[r²SCAN] tetragonal barium actinium silver oxide BaAc₂AgO₅ [P4/mbm] (remark: the magnetic order is undecided): magnetic moment = 0.00 Bohr magnetons per atom
[r²SCAN] tetragonal lithium calcium silicide LiCa₂Si₂ [P4/mbm]: magnetic moment = 0.00 Bohr magnetons per atom